Simulation summary

Within vdW-DF3-opt2, Ti4Ta4Se3S (I4mm) is found to have a D(E) averaged from about 0.4 eV below to about 0.4 eV above E_F of 0.598 states/eV per atom.
Within DFT (PBEsol), HfZrAu4Cu2Zn4 (C2/m) is found to have a D(E) averaged from about 0.4 eV below to about 0.4 eV above E_F of 0.500 states/eV per atom, a polycrystalline shear modulus in the Voigt-Reuss-Hill approximation of 23.86 GPa, a VRH-averaged elastic modulus E of 67.76 GPa, a frequency of the highest optical mode at Γ in the computed cell of 205.2 cm-1, a Hill-averaged Poisson ratio of 0.420 and a v_L (polycrystal) of 3.712 km s⁻¹.
Within vdW-DF3-opt2, ZrTi2N (zirconium titanium nitride) (C2/m) is found to have a D(E) averaged from about 0.4 eV below to about 0.4 eV above E_F of 0.627 states/eV per atom.
Within r2SCAN meta-GGA, MgPd2Al intermetallic (P4/mmm) is found to have a D(E) averaged from about 0.4 eV below to about 0.4 eV above E_F of 0.347 states/eV per atom and a frequency of the highest optical mode at Γ in the computed cell of 309.1 cm-1.
Within DFT (PBEsol), TiPd3 intermetallic (I4/mmm) (remark: doubtful: it relaxed to a cell whose proportions differ from the given one's by over 8%) is found to have a D(E) averaged from about 0.4 eV below to about 0.4 eV above E_F of 0.650 states/eV per atom.
InAl6Sb3As4 (C2/m) was studied in OFR2, where its D(E) averaged from about 0.4 eV below to about 0.4 eV above E_F equals 0.365 states/eV per atom.
Ca5NbO6 (calcium niobium oxide) (C2/m) (-1.2% [100] uniaxial strain) was studied in r2SCAN meta-GGA, where its D(E) averaged from about 0.4 eV below to about 0.4 eV above E_F equals 0.503 states/eV per atom, its E_strained − E_unstrained equals 1.122 meV/atom and its σ (uniaxial, tension positive) equals -2.291 GPa.
TaNbN2 (tantalum niobium nitride) (P-6) (using the TaWN2 cell parameters) was studied in HSE06 hybrid DFT, where its D(E) averaged from about 0.4 eV below to about 0.4 eV above E_F equals 0.106 states/eV per atom.